Simulation summary

PET-MAD-S 1.6 (machine-learned potential) predicts that a sheet of NbSe2 (niobium selenide) (+0.5% in-plane biaxial strain) has a lowest optical phonon at the zone centre (negative if imaginary) of 110.9 cm⁻¹.

PET-OMAD-S (machine-learned potential) gives WGeSi (C2/m) (+1.2% (010) biaxial strain) a volume of 14.4 Å³/atom.

rev-vdW-DF2 gives AlB4N3As2 (Cm) a hole mass (harmonic mean over directions) of 0.448 m_e.

r²SCAN predicts that KLuS2 (potassium lutetium sulfide) (R-3m) (under 0.5 GPa pressure) has a hole mass (harmonic mean over directions) of 0.527 m_e.